intermetallic Y4Ir2Pd [R-3m, no. 166], (10-11)-oriented surface, 8.2-Å-thick slab
functional: DFT-HSE06
work function: 2.72 eV

tantalum titanium carbide Ta5Ti3C8 [R3m, no. 160], niobium atom occupying a tantalum lattice site (NbTa) (site 3 of 5), dopant: Nb, 20%
functional: rev-vdW-DF2
density of states within about 0.4 eV of the Fermi level: 0.297 states/eV per atom

Y2SnC [R-3m]
functional: DFT-r2SCAN
lattice constant a: 3.635 Å
lattice constant c: 23.57 Å

intermetallic CaYIr4 [F-43m, no. 216], lutetium atom occupying an yttrium lattice site (LuY), 1 in every 4 substituted
functional: DFT-r2SCAN
substitution energy: 0.06 eV

Li2H6PtO6 [P-3]
functional: HSE06+D3
calculated smallest direct gap: 4.629 eV

ordered Ir3Sn0.25Ge0.75 [P-42m, no. 111]
functional: r2SCAN-L
density of states within about 0.4 eV of the Fermi level: 0.666 states/eV per atom

CdS2TeZn2 [P3m1, no. 156], neutral zinc vacancy (VZn) (next to 3 S and 1 Te), supercell size: 24 atoms, reference: pure elements
functional: DFT-r2SCAN
remark: doubtful
defect formation energy: 2.98 eV

cesium nickel bromide Cs2NiBr5 [I4mm, no. 107]
functional: HISS
calculated band gap: 1.12 eV